According to rev-vdW-DF2, the band of the skeletal bend at CH bonded to two C and Hf (the higher in wavenumber of 2 such; 2 modes per cell) at the reacting site after the step O-H* + Hf(MeCp)2Me(OMe) → O-Hf(MeCp)2(OMe)* + CH4 on (101) surface of α-cristobalite SiO$_{2}$ with 4.9 Q³ silanols/nm² (in-plane cell area of 1.6 nm²) (remark: such values missed their lab check in r2SCAN+rVV10; the product may have lower forms) has a harmonic wavenumber (intensity-weighted mean) of 845 cm-1.